## hydroxylated (001) face of monoclinic-phase HfO2 bearing 7.6 bridging OH groups per square nanometer, surface Hf atom (bonded to 8 O; 4.2 Å below the adsorbate-free surface's top heavy atom) beside reacted F2 (split into 2 × F (on Hf)), 0.95 nm⁻² coverage
HSE06 ΔSCF on r2SCAN+rVV10 geometries results
remark: its lab check passed, but had no case like this; other products may be lower; less sure for a transition metal in a compound
Hf 4f7/2 chemical shift referenced to the substrate's own Hf 4f7/2 line: 0.26 eV